We ran PBEsol on a nanosheet of ordered SnS0.5Se1.5 (remark: doubtful) and found that its average electron effective mass is 0.33 m_0. When ordered Sn0.2Si0.8C [R3m, rhombohedral] is calculated with GFN1-xTB (tight binding), the average electron effective mass is 0.60 m_0.